Calculated properties

The neutral point defect V_Al in MgPt2Al (space group No. 225) (μ_Al at the Al-rich limit) was studied in r²SCAN, where its ΔEf equals 2.6 eV.

Within r²SCAN, Ag7CdCr8Hf8S32 (space group Fmm2) is found to have a modulus of rigidity of 27 GPa and a Young's modulus of 72 GPa.

Within r²SCAN, a (210)-oriented TaCoSi surface (space group No. 62) (spin polarisation off) is found to have an E_surf of 2.8 J/m².

Within r²SCAN, TmOs2Si2 (space group No. 139) is found to have an enthalpy of formation of -0.8 eV atom⁻¹.

Within r²SCAN+rVV10, Nd2BiN (space group No. 129) is found to have a bulk modulus K of 69 GPa.

Within r²SCAN+rVV10, the neutral point defect V_O in Tl3BO3 (space group No. 176) is found to have a vacancy-induced change in total magnetic moment of 0.00 μB.

ZnAlAsSe (space group I212121) was studied in HSE06, where its computed band gap Eg equals 2.3 eV.

Within r²SCAN+rVV10, BaZnGeSe4 (space group No. 40) is found to have a bulk modulus K of 32 GPa.

Pb2MgReO6 (space group No. 225) was studied in r²SCAN, where its modulus of rigidity equals 66 GPa and its Young's modulus equals 171 GPa.

Within r²SCANh, Hg15Cd16ZnO32 (space group No. 12) is found to have an enthalpy of formation of -0.9 eV atom⁻¹.

Within r²SCAN+U, V2SiO5 (space group No. 70) is found to have a modulus of rigidity of 73 GPa and a Young's modulus of 195 GPa.

Within band alignment in G0W0 (on r²SCAN's bands), a (10-14)-oriented dolomite-type SrSn(BO3)2 surface (remark: about 0.9 eV more on a face of like energy) is found to have a G0W0 ionization potential of the most stable surface of 8.77 eV and a depth of the G0W0 quasiparticle conduction band edge below the vacuum level of 1.78 eV.

Within r²SCAN, a (110)-oriented quadruple perovskite CaCu3Ru4O12 surface (slab: large) is found to have an energy of oxygen adsorption with the regularized-restored SCAN (r²SCAN) functional of 0.815 eV.

Within r²SCAN, a (112)-oriented Ba3Au4Ga4 surface (space group No. 71) is found to have an E_surf of 0.7 J/m².

Within HSE06, BiSc7In24S48 (space group No. 146) is found to have an enthalpy of formation of -0.9 eV atom⁻¹.

Within r²SCAN, a (111)-oriented Ni2MnGa surface (space group No. 123) (slab: large) is found to have an energy of carbon adsorption with the regularized-restored SCAN (r²SCAN) functional of 2.51 eV, a CO adsorption energy (r2SCAN) of -1.60 eV and a difference in adsorption energy (C minus CO) at the r2SCAN level of 4.11 eV.